First-principles data

compound & system & method & remark & result \\
\hline
amorphous HfO₂ with 6.7×10¹⁴ OH/cm² & reaction [C8H11O2Si]* + HfCp(NMe2)3 → NMe2* + [C8H11O2Si]Hf(C5H5)(NMe2)2* (HfCp(NMe2)3 = (cyclopentadienyl)tris(dimethylamido)hafnium) at a full inhibitor layer of trimethoxy(phenyl)silane (bound by SiPh(OMe)3 + H* → SiC8H11O2* + CH4O; 2.5 per nm²), 1.19 nm² cell, gas at 10 Pa & transition-state theory on rev-vdW-DF2//r2SCAN+rVV10 & not checked against measurements; from a constrained structure, not a true saddle; one patch of a glass that a learned potential made; with estimated vibrations & activation energy for reaction out of the adsorbed state from the Arrhenius equation at 250 °C 4.23 eV; log10 of the first-order rate constant for reaction of the adsorbed species, in s⁻¹, at 250 °C -32.7; log10 of the probability of reaction per gas-surface collision at 250 °C -45.9 \\
bare Ru(0001) surface & reaction Ru(EtCp)2 → C14H17Ru* + H* (by C-H scission; Ru(EtCp)2 = bis(ethylcyclopentadienyl)ruthenium) at a full inhibitor layer of octylphosphonic acid (bound by OctPO3H2 → PC8H18O3* + ½ H2; 5.7 per nm²), less one molecule per cell,, 1.57 nm² cell, gas at 10 Pa & transition-state theory on rev-vdW-DF2//r2SCAN+rVV10 & not checked against measurements; from a constrained structure, not a true saddle; the reference layer relaxed to a lower form; with estimated vibrations & activation energy for reaction out of the adsorbed state from the Arrhenius equation at 250 °C 3.56 eV; log10 of the first-order rate constant for reaction of the adsorbed species, in s⁻¹, at 250 °C -21.4; log10 of the probability of reaction per gas-surface collision at 250 °C -34.9 \\
clean (100)-oriented TiN surface & reaction [C8H18O3P]* + Ru(tmm)(CO)3 → [C8H18O3P]Ru(tmm)(CO)2* + CO (Ru(tmm)(CO)3 = tricarbonyl(trimethylenemethane)ruthenium) at a full inhibitor layer of octylphosphonic acid (bound by OctPO3H2 → PC8H18O3* + ½ H2; 5.0 per nm²), 1.78 nm² cell, gas at 10 Pa & transition-state theory on r2SCAN+rVV10 & not checked against measurements; from a constrained structure, not a true saddle; with estimated vibrations & activation energy for reaction out of the adsorbed state from the Arrhenius equation at 250 °C 4.20 eV; log10 of the attempt frequency for reaction from the adsorbed state in s⁻¹ at 250 °C 11.3; log10 of the first-order rate constant for reaction of the adsorbed species, in s⁻¹, at 250 °C -29.1; log10 of the probability of reaction per gas-surface collision at 250 °C -42.9 \\
bare W(110) surface & reaction [C6H5N]H* + Hf(OiPr)4 → [C6H5N]Hf(OiPr)3* + iPrOH (Hf(OiPr)4 = tetraisopropoxohafnium) at a full inhibitor layer of aniline (bound by aniline → C6H6N* + ½ H2; 2.7 per nm²), 1.48 nm² cell, gas at 10 Pa & transition-state theory on rev-vdW-DF2//r2SCAN+rVV10 & not checked against measurements; an unconfirmed saddle; with estimated vibrations & activation energy for reaction out of the adsorbed state from the Arrhenius equation at 250 °C 0.91 eV; log10 of the first-order rate constant for reaction of the adsorbed species, in s⁻¹, at 250 °C 1.6; log10 kr (reverse reaction, kr in s⁻¹) at 250 °C 6.9; log10 of the probability of reaction per gas-surface collision at 250 °C -8.1 \\